Calculated properties

| formula | system | theory | remark | result |
|---|---|---|---|---|
| clean Ru(0001) surface | reaction [C4H7O]* + HfI4 → I* + [C4H7O]HfI3* at a full inhibitor layer of butanal (bound by butanal → C4H7O* + ½ H2; 3.8 per nm²), 1.57 nm² cell | optB88-vdW//r2SCAN+rVV10 | not checked against measurements | reaction energy to the adsorbed products, relative to the separated reactants -1.68 eV |
| CH3CO* → CH2CO* + H* on Ir(111) already carrying 7.8 × 10¹⁴ CO/cm² | 1.03 nm² cell | optB88-vdW//rev-vdW-DF2 | not checked against measurements; the layer rearranges into a higher form than its reference, and a lower one may exist | surface reaction energy ΔE, each adsorbate in its own cell 0.69 eV |
| elementary step *EtCp → *cyclo[C(CHCH3)CHCHCHCH] + *H over Rh(211) | - | rev-vdW-DF2 | not checked against measurements | surface reaction energy ΔE, each adsorbate in its own cell -0.36 eV |
| surface reaction Mo(OH)Cl4_ads → MoCl4_ads + OH_ads over Mo(110) | - | RPBE//rev-vdW-DF2 | this method puts whole depositions too far uphill | surface reaction energy ΔE, each adsorbate in its own cell -0.93 eV |
| Si(100)(2×1)-F, one F atop each dimer atom | etch step H(g) → H (on its neighbour Si), with the surface's Si-Si parted (the first reaction of H• near the Si-Si back bond of (*Si)2(*SiF)SiF), 1.18 nm² cell | r2SCAN+rVV10 | not checked against measurements | reaction energy from the separated reactants to the product -1.03 eV |
| the reaction Ta(CH3)2NCl2* → Ta(CH3)NCl2* + CH3* on N-terminated ε-TaN(10-11) | - | optB88-vdW//rev-vdW-DF2 | this method puts whole depositions too far uphill | surface reaction energy ΔE, each adsorbate in its own cell -1.04 eV |
| the reaction CNH* → CN* + H* on Si-terminated hexagonal MoSi2(10-11) | - | rev-vdW-DF2 | not checked against measurements; the surface itself rearranges | surface reaction energy ΔE, each adsorbate in its own cell -0.02 eV |
| methylated amorphous SiO2 (a model of SiOCH), with 2.8 Si-CH3 and 1.4 OH per nm², carrying the product of O-H* + RuCp2 → O-Ru(C5H5)* + CpH | reaction Ru(C5H5)* + H2 → RuH* + CpH, 1.45 nm² cell | r2SCAN+rVV10 | not checked against measurements; one patch of a glass that a learned potential made; the slab may have a lower form | reaction energy to the adsorbed products, relative to the separated reactants -0.14 eV; net reaction energy with reactants and products at infinite separation 2.90 eV; by-product desorption energy 3.04 eV |
| otherwise H-covered 4H-SiC(000-1) with bilayer steps | reaction Si2H6(g) → SiH3* + SiH3* (dissociative adsorption; SiH3 goes to the C atom and SiH3 to the Si atom) at an atom of a step's edge and a top atom bonded to it (bare Si and bare C), 2.62 nm² cell | ωB97M-V//r2SCAN+rVV10 | not checked against measurements; other bonds change too; the product isn't quite the equation's | reaction energy relative to the separated reactants -1.81 eV |
| SiCl3CH2CHCH2* → CH2CHCH2* + SiCl3* reaction on nickel-terminated δ-Ni2Si(100) (axes b < a < c) | - | rev-vdW-DF2 | not checked against measurements | surface reaction energy ΔE, each adsorbate in its own cell -0.70 eV |
| *CH3NC(CH2)NCH2 → *CH3NCCH2 + *CH2N on the Si-terminated (111) facet of NiSi2 | - | r2SCAN+rVV10//rev-vdW-DF2 | not checked against measurements | surface reaction energy ΔE, each adsorbate in its own cell 0.45 eV |
| reaction Ni(dmap)2* → Ni(CH3N(CH3)CHCH(CH3)O)(dmap)* + H* on Ni/Si-terminated NiSi(111) | dmap: 1-dimethylamino-2-propoxide | r2SCAN+rVV10//rev-vdW-DF2 | this method puts whole depositions too far uphill | surface reaction energy ΔE, each adsorbate in its own cell -1.71 eV |
| bare W(110) | reaction HfCp2Me2 → Hf(C5H5)2Me* + Me* (HfCp2Me2 = bis(cyclopentadienyl)dimethylhafnium) at a full inhibitor layer of bis(dimethylamino)dimethylsilane (bound by SiMe2(NMe2)2 → SiC4H12N* + C2H6N*; 1.3 per nm²), less one molecule per cell,, 1.48 nm² cell | optB88-vdW//r2SCAN+rVV10 | not checked against measurements | reaction energy to the adsorbed products, relative to the separated reactants -0.88 eV |
| surface reaction CH3CNCH2_ads → CH2CNCH2_ads + H_ads on RhAl(110), Al/Rh termination | - | r2SCAN+rVV10//rev-vdW-DF2 | not checked against measurements | surface reaction energy ΔE, each adsorbate in its own cell -0.30 eV |
| dissociation of adsorbed CH3CH2CH3 into adsorbed CH3CHCH3 and adsorbed H on the Si-terminated (021) surface of C49-TiSi2 (indexed with a < c < b) | - | optB88-vdW//rev-vdW-DF2 | not checked against measurements | surface reaction energy ΔE, each adsorbate in its own cell -0.29 eV |
| reaction Mo(N(CH3)2)4(NH2)* → Mo(HN(CH3)2)(N(CH3)2)3(NH)* on Mo/N-terminated β-Mo2N(001) | - | r2SCAN+rVV10//rev-vdW-DF2 | this method puts whole depositions too far uphill; may include the slab's own magnetism | surface reaction energy ΔE, each adsorbate in its own cell 0.00 eV |
| the reaction TiF4* → TiF3* + F* on Al-terminated Al3Ti(110) | - | optB88-vdW//rev-vdW-DF2 | this method puts whole depositions too far uphill | surface reaction energy ΔE, each adsorbate in its own cell 0.85 eV |
| bare Cu(111) | reaction [C2H5O]* + MoCl5 → Cl* + [C2H5O]MoCl4* at a full inhibitor layer of ethanol (bound by EtOH → C2H5O* + ½ H2; 4.7 per nm²), 1.48 nm² cell | optB88-vdW//r2SCAN+rVV10 | not checked against measurements | reaction energy to the adsorbed products, relative to the separated reactants -2.79 eV; net reaction energy with reactants and products at infinite separation -1.16 eV |